Calculated properties

stack of α-In2Se3 (fourfold side down), α-In2Se3 (fourfold side down) and α-In2Se3 (fourfold side up) (bottom to top) in AbBcA CaAbC BaCcB stacking, site order: bottom to top, uppercase = anion / LDA (remark: not checked against measurements; rough, as the gap is nearly or fully closed) / valence-band maximum (VBM) vs. vacuum above the slab -5.099 eV / vacuum-aligned CBM (top-side vacuum reference) -5.217 eV
amorphous SiO2 with 4.1×10¹⁴ OH/cm², bis(2,4-dimethylpentadienyl)ruthenium adsorbed on a full inhibitor layer of acetic acid (bound by AcOH + OH* → C2H3O2* + H2O; 3.4 per nm²), less one molecule per cell,, lateral cell area: 1.45 nm² / r2SCAN+rVV10 (remark: one patch of a glass that a learned potential made; the slab has a lower form) / minimum interatomic distance between H of the adsorbed molecule and O of the substrate surface 2.33 Å / height of the precursor Ru atom above the topmost heavy atom of the undisturbed layer 1.1 Å / net Bader charge of the adsorbed molecule 0.02 e
bare W(110), ordered monolayer of the alcohol C4H10O (R-OH → RO* + ½ H2, R = butyl), 3.54 molecules per nm², 1 per cell / r2SCAN+rVV10 on rev-vdW-DF2 geometries (remark: this kind of calculation missed its lab check; such changes were mostly too negative) / WF shift vs. uncoated substrate -2.13 eV
alpha-alumina (R-3c), Br atom occupying an O lattice site (BrO), spin magnetic moments of 1 and 0 μB in charge states +2 and +1, respectively, metastable in charge state +1 / HSE (remark: one charge is never the lowest (negative U); such energies were too low in their lab check) / vertical optical emission energy, conduction band to defect, charge +2 before capture 5.73 eV / vertical photoionization energy for hole emission from charge state +2 2.38 eV
Si0.5Ge0.5(100)-(2×1), with one H on each dimer atom, then modified (H replaced by F: 1.6 per nm²), recoil ejection of SiF from the surface, single trajectory, recoil energy 7.469 eV, whole SiF group kicked along the outward surface normal, 3 Si–Ge bonds to the surface, group's Si atom 1.53 Å below the topmost atom, 1.22 nm² cell, 0 K / r2SCAN molecular dynamics / maximum restoring force on SiF 4.24 eV/Å / outward normal displacement Δz of SiF at the force maximum 1.05 Å / angle between the SiF velocity and the surface normal at the moment of escape 47 degrees / E∥ of SiF as it clears the surface 0.42 eV / kinetic part of the SiF rovibrational energy at escape 0.01 eV / Ek(slab) when the SiF gets clear of the surface 0.50 eV
self-trapped-hole peroxide state (q = +2) in low-density amorphous InGaZnO4 (ρ = 4.75 g/cm³), on atoms within a few Å of an O site at the top of the valence band, originally bonded to Ga at 1.85 Å, Zn at 1.99 Å, In at 2.07 Å, Fermi level at the conduction band minimum, against the perfect film / HSE (remark: a learned potential made the glass; not checked against measurements, and a related check on crystals missed; one site in one model) / defect formation energy E^f[X^q] for q = +2 3.77 eV
clean (100) surface of TiN, butylamine adsorbed, lateral cell area: 1.16 nm² / r2SCAN+rVV10 / minimum interatomic distance between N of the adsorbed molecule and Ti of the substrate surface 2.30 Å / net Bader charge of the adsorbed molecule -0.01 e
Si(100)-(2×1) with the dangling bond of every dimer atom saturated by one F, O atom (in C7H5CoO2; bonded to C) of reacted CoCp(CO)2 (inserted into a surface Si-Si bond), at a coverage of 0.85/nm² / PBEsol ΔSCF on r2SCAN+rVV10 geometries (remark: its lab check passed, but had no case like this; other products may be lower) / O 1s core-electron binding energy (CEBE) from the adsorbate-free substrate's vacuum level on a scale anchored to one measured line 538.61 eV